First-principles data

According to DFT-r2SCAN, a-SiTiO₄ on a 3C-SiC substrate (remark: a learned potential made the glass; this method failed its lab check) has a dielectric layer mass density of 2.429 g/cm^3 and a high-frequency dielectric constant of the insulator of 2.849. According to r2SCAN with hybrid band edges, a-Sr₂Y₂O₅ on a 4H-SiC substrate (remark: a learned potential made the glass) has a valence band step from Sr₂Y₂O₅ to 4H-SiC of 2.113 eV. According to r2SCAN+rVV10, Fm-3m NiO(100) on Fm-3m Ba2MgWO6(100) has an ideal work of separation (W_sep) of 2.19 J m⁻², a minimum interfacial distance of 2.08 angstrom and an interfacial dipole energy of 0.12 eV. According to r2SCAN+rVV10 with HSE06 band edges, cubic ThN(100) on monoclinic HfZrO₄(001) [ferroelectric hafnia (100)] (remark: this method failed a lab check: a barrier's change between two metals on one substrate) has an electron Schottky barrier of 1.32 eV and a hole Schottky barrier of 4.40 eV. At the dielectric-dependent PBE0 level, a-AlTaO₄ on an InP substrate (remark: a learned potential made the glass; this method failed its lab check) shows a calculated gate dielectric bandgap of 6.361 eV. According to r2SCAN with HSE06 band edges, YSi/Si(100), with S segregated at the interface (remark: this method failed its lab check) has an electron Schottky barrier of 0.32 eV and a hole Schottky barrier of 0.80 eV. According to r2SCAN with HSE06's opening, amorphous SiO₂/largely crystalline HfO₂ with an oxide layer whose cations are 75% In and 25% Ca (remark: a learned potential made the glass) has a calculated slab bandgap of 3.948 eV. According to HSE06+SOC, GaAs/In0.3125Ga0.6875As0.125P0.875 on GaP0.6875Sb0.3125(001) has a conduction band step from GaAs to In₀.₃₁₂₅Ga₀.₆₈₇₅As₀.₁₂₅P₀.₈₇₅ of 0.193 eV, a valence band step from In₀.₃₁₂₅Ga₀.₆₈₇₅As₀.₁₂₅P₀.₈₇₅ to GaAs of 0.353 eV, a calculated energy gap of GaAs of 1.309 eV and a calculated energy gap of In₀.₃₁₂₅Ga₀.₆₈₇₅As₀.₁₂₅P₀.₈₇₅ of 1.855 eV.